Within PBEsol, Y-doped wurtzite GaN with Y on 8.33% of cation sites ((0001) film, ε_xx = ε_yy = -2%, single SQS cell (Ga44Y4N48), single ferroelectric domain) (remark: not checked against measurements) is found to have a piezoelectric stress constant e33 of 0.74 C/m², a piezoelectric stress constant e31 of -0.65 C/m², a piezoelectric stress constant e15 of -0.43 C/m² and a substrate-clamped piezoelectric coefficient (e31,f) of -0.89 C/m².
Within r²SCAN, polar o-ZrO2 with 6.25% of the cations replaced by La and 1.56% of the O sites left vacant as compensation ((001)-oriented film, ε = 0% (biaxial), one Zr30La2O63 special quasirandom structure, monodomain, x1 along the long cell axis, x3 along P referenced to fluorite) (remark: not checked against measurements) is found to have a piezoelectric stress constant e33 of -1.48 C/m², a piezoelectric stress constant e31 of -1.91 C/m², a piezoelectric stress constant e32 of -1.89 C/m², a piezoelectric stress constant e15 of -0.38 C/m² and a piezoelectric stress constant e24 of 0.67 C/m².
Ca-doped wurtzite ZnO with Ca on 33.3% of cation sites (cell and ions relaxed to zero stress, one Zn32Ca16O48 SQS cell, single ferroelectric domain) was studied in r²SCAN (remark: not checked against measurements), where its piezoelectric stress constant e33 equals 1.84 C/m², its piezoelectric stress constant e31 equals -0.65 C/m², its piezoelectric stress constant e15 equals -0.40 C/m² and its substrate-clamped piezoelectric coefficient (e31,f) equals -2.14 C/m².
Within r²SCAN, polar o-Hf0.5Zr0.5O2 with 6.25% of the cations replaced by Y and 1.56% of the O sites left vacant as compensation ((001)-oriented film, ε = +2% (biaxial), one Hf15Zr15Y2O63 special quasirandom structure, monodomain, x1 along the long cell axis, x3 along P referenced to fluorite) (remark: not checked against measurements) is found to have a piezoelectric stress constant e33 of -1.93 C/m², a piezoelectric stress constant e31 of -3.13 C/m², a piezoelectric stress constant e32 of -1.97 C/m², a piezoelectric stress constant e15 of -0.60 C/m² and a piezoelectric stress constant e24 of 0.42 C/m².
Lu-doped wurtzite Al0.67Sc0.33N with Lu on 4.17% of cation sites (cell and ions relaxed to zero stress, one Al30Sc16Lu2N48 SQS cell, single ferroelectric domain) was studied in PBEsol (remark: not checked against measurements), where its piezoelectric stress constant e33 equals 2.83 C/m², its piezoelectric stress constant e31 equals -0.79 C/m², its piezoelectric stress constant e15 equals -0.23 C/m² and its substrate-clamped piezoelectric coefficient (e31,f) equals -2.99 C/m².
Within HSE06, polar o-ZrO2 with 6.25% of the cations replaced by Nd and 1.56% of the O sites left vacant as compensation (no applied stress, random alloy modelled by one Zr30Nd2O63 SQS, single-domain, axis convention: 1 the longest axis, 3 parallel to P on the fluorite-referenced branch) (remark: not checked against measurements) is found to have a piezoelectric stress constant e33 of -1.41 C/m², a piezoelectric stress constant e31 of -1.86 C/m², a piezoelectric stress constant e32 of -1.78 C/m², a piezoelectric stress constant e15 of -0.34 C/m² and a piezoelectric stress constant e24 of 0.60 C/m².
Y-doped wurtzite Ga0.75Sc0.25N with Y on 4.17% of cation sites (cell and ions relaxed to zero stress, one Ga34Sc12Y2N48 SQS cell, single ferroelectric domain) was studied in r2SCAN+rVV10 (remark: not checked against measurements), where its piezoelectric stress constant e33 equals 1.71 C/m², its piezoelectric stress constant e31 equals -0.54 C/m², its piezoelectric stress constant e15 equals -0.29 C/m² and its substrate-clamped piezoelectric coefficient (e31,f) equals -1.39 C/m².
Within PBEsol, Mg/W co-substituted wurtzite GaN with cation-site fractions of 25% Mg and 8.33% W (cell and ions relaxed to zero stress, one Ga32Mg12W4N48 SQS cell, single ferroelectric domain) (remark: not checked against measurements) is found to have a piezoelectric stress constant e33 of 1.01 C/m², a piezoelectric stress constant e31 of -0.37 C/m², a piezoelectric stress constant e15 of -0.26 C/m² and a substrate-clamped piezoelectric coefficient (e31,f) of -0.71 C/m².
Within PBEsol, Mg-doped wurtzite ZnO with Mg on 33.3% of cation sites ((0001) film, ε_xx = ε_yy = -1%, single SQS cell (Zn32Mg16O48), single ferroelectric domain) (remark: not checked against measurements) is found to have a piezoelectric stress constant e33 of 1.23 C/m², a piezoelectric stress constant e31 of -0.69 C/m², a piezoelectric stress constant e15 of -0.51 C/m² and a substrate-clamped piezoelectric coefficient (e31,f) of -1.30 C/m².
wurtzite AlN with Li on 8.33% of the cation sites and Ta on 8.33% of the cation sites (stress-free, one quasi-random Al40Li4Ta4N48 cell, single domain) was studied in r²SCAN (remark: not checked against measurements), where its piezoelectric stress constant e33 equals 2.07 C/m², its piezoelectric stress constant e31 equals -0.61 C/m², its piezoelectric stress constant e15 equals -0.24 C/m² and its substrate-clamped piezoelectric coefficient (e31,f) equals -1.50 C/m².
Within r²SCAN, Mg/Ti co-substituted wurtzite GaN with cation-site fractions of 16.7% Mg and 16.7% Ti ((0001) film, ε_xx = ε_yy = -2%, single SQS cell (Ga32Mg8Ti8N48), single ferroelectric domain) (remark: not checked against measurements) is found to have a piezoelectric stress constant e33 of 0.67 C/m², a piezoelectric stress constant e31 of -0.56 C/m², a piezoelectric stress constant e15 of -0.33 C/m² and a substrate-clamped piezoelectric coefficient (e31,f) of -0.79 C/m².
Within HSE06, wurtzite AlN with Zn on 25% of the cation sites and Ta on 12.5% of the cation sites (stress-free, one quasi-random Al30Zn12Ta6N48 cell, single domain) (remark: not checked against measurements) is found to have a piezoelectric stress constant e33 of 1.68 C/m², a piezoelectric stress constant e31 of -0.45 C/m², a piezoelectric stress constant e15 of -0.24 C/m² and a substrate-clamped piezoelectric coefficient (e31,f) of -1.13 C/m².